Computed values

HfZr2TiO8 [P-4m2]
functional: PBEsol
remark: doubtful: it includes the strain energy of another functional's geometry
E_f: -3.40 eV per atom

monoclinic ordered Ga0.5In0.5Sb [C2/m, No. 12]
functional: PBE
E_f: 0.02 eV per atom

trigonal AgSbCl4 [P3m1, No. 156]
functional: PBE+D3(BJ)
E_f: -0.65 eV per atom

trigonal In2AuCo2 [P3m1, No. 156]
functional: PBEsol
E_f: 0.10 eV per atom